Computed values

Task: estimate the r2SCAN+rVV10 result for NbCuSiSb (Pmmn).
Answer: density 7.42 g/cm³, energy above competing phases 195 meV/atom, cohesive energy 4.84 eV/atom and states at Fermi level 0.25 per eV per atom

Q: What does r2SCAN give for SmAgUO5 (P21/c)?
A: The density is 8.15 g/cm³ and the energy above competing phases is 13 meV/atom.

Task: estimate the r2SCAN result for cubic PbZrO₃.
Answer: density 7.99 g/cm³, energy above competing phases 92 meV/atom and cohesive energy 6.06 eV/atom
In the lab, PbZrO3 (Pm-3m) shows a density of 7.9826 g/cm³ (cubic perovskite, 520 K, X-ray density from lattice constant).

Task: estimate the r2SCAN result for ThScAu₂InSn (I-4).
Answer: density 9.96 g/cm³, energy above competing phases 44 meV/atom and cohesive energy 4.49 eV/atom